First-principles data

## W2VSnTe8 (P3m1)
rev-vdW-DF2 results
E_f: 0.02 eV per atom

## PtIr2Si2 (P-3m1)
TM results
electronic DOS in a window of about ±0.2 eV centered on the Fermi energy: 0.480 states/eV per atom

## ScGaInBN4 (Pm)
r2SCAN results
volume per atom: 11.6 Å³/atom

## LiTiRhGe (F-43m), keeping the LiHfRhGe lattice
HSE06 results
computed band gap: 1.75 eV